GLLB-SC gives SnSi5 (I-4m2) a harmonic mean of the directional hole effective masses of 0.204 mₑ.
GGA-PBEsol gives Hf2InN (R-3m) a room-temperature resistivity of 22 μΩ cm.
PBEsol+SOC predicts that Hf2Pd3Ag (P4mm) (-0.5% [001] uniaxial strain) has a theoretical bandgap energy of 0.0 eV.
SOGGA gives InGa2AlAs4 (Pmm2) an atomic volume of 24 Å³ per atom.
GFN1-xTB (tight binding) predicts that B1 titanium carbide (+0.5% [110] uniaxial strain) (remark: without LO-TO splitting) has an ω_max(Γ) of 383 cm⁻¹.
GGA-PBEsol predicts that GaAl3N2As2 (Cmm2) has an atomic volume of 16 Å³ per atom.
vdW-DF3-opt1 gives InBi (P4/nmm) (remark: doubtful) an average electron speed at the Fermi level of 6.589 10⁵ m/s.
HISS predicts that Y4PNS2 (P2/m) has a theoretical bandgap energy of 0.0 eV.
r²SCAN predicts that LaCoGe (P4/nmm) has a theoretical bandgap energy of 0.0 eV.
PBEsol+D3 predicts that NaSr2InBr6 (R3) (remark: doubtful: it includes the strain energy of another functional's geometry) has a formation energy from the elements of -1.9 eV per atom.
GGA-PBEsol predicts that Mo2TaNbC4 (Pmmm) has a formation energy from the elements of -0.3 eV per atom.
GGA-PBEsol gives InAlS3 (R3c) (-4.5% [0001] uniaxial strain) (remark: without LO-TO splitting) an ω_max(Γ) of 385 cm⁻¹.